Computed values

- MoTa2Te6 [No. 187]: DFT (r2SCAN) calculated band-gap energy 0.00 eV
- Al3GaAsSb3 [No. 156], biaxial ε∥ = +2%, (10-10) plane: DFT-PBEsol volume per atom 28.4 Å³ per atom
- GaCu4Y5 [No. 123]: DFT (r2SCAN) volume per atom 21.2 Å³ per atom
- SnMgH6 [No. 149]: DFT-PBEsol second-order elastic constant C33 75.15 GPa, second-order elastic constant C44 29.70 GPa, ν_VRH 0.203, longitudinal sound speed in the polycrystalline material 4.564 km/s, polycrystalline shear wave velocity 2.785 km/s, θD from elastic constants 423.3 K
- β-gallium(II) selenide, +1% [11-20] uniaxial strain: HSE06+D3 cell parameter a 3.763 Å, lattice parameter c 16.36 Å, crystallographic density Dx 4.893 g/cc, nearest-neighbor distance averaged over all atoms 2.453 Å, d_min(Se–first shell) 2.457 Å, maximum distance from Se to its first-shell neighbors 2.464 Å [experiment: unstrained GaSe (hexagonal, P63/mmc): a = 3.755, c = 15.94 Å, density = 5.03 g/cm³]
- NiSeBr [No. 12]: HLE16 (remark: doubtful: the gap is so narrow that the bands may be inverted) directional harmonic mean hole mass ⟨1/mh*⟩⁻¹ 0.641 m_0
- CoFe2Ge [No. 123]: DFT-PBEsol second-order elastic constant C33 313.3 GPa, second-order elastic constant C44 79.79 GPa, highest spin moment of any atom 2.213 μB, magnetocrystalline anisotropy energy (MAE, easy axis positive) 0.039 meV per atom, MCA energy density (+ easy axis, − easy plane) 0.559 MJ/m³, mL (most magnetic element) 0.052 μB
- MgCd3Po4 [P-43m]: PET-MAD-S 1.6+D3(BJ) (machine-learned potential) Hill shear modulus 10.26 GPa, E_Hill 28.14 GPa, second-order elastic constant C11 44.14 GPa, second-order elastic constant C12 32.91 GPa, second-order elastic constant C44 15.33 GPa, ν_VRH 0.372
- FeSi2 [Fm-3m], +0.5% biaxial strain in the (111) plane: DFT (r2SCAN) D(E) averaged from about 0.2 eV below to about 0.2 eV above EF 0.846 states/eV per atom, mean Fermi speed 4.225 10⁵ m/s, ΔE vs. the undeformed cell 0.481 meV per atom, average of the two in-plane principal stresses (tension taken as positive) 1.165 GPa
- Sn4Ru [No. 152]: BEEF-vdW formation energy per atom -0.08 eV per atom
- Ag6Cu [R-3]: PET-MAD-S 1.6 (machine-learned potential) second-order elastic constant C44 26.69 GPa, ν_VRH 0.344, longitudinal sound speed in the polycrystalline material 3.658 km/s, polycrystalline shear wave velocity 1.783 km/s, θD from elastic constants 233.7 K
- Ag2Yb [No. 227]: DFT-PBEsol (remark: without LO-TO splitting) top zone-centre optical mode 225 cm⁻¹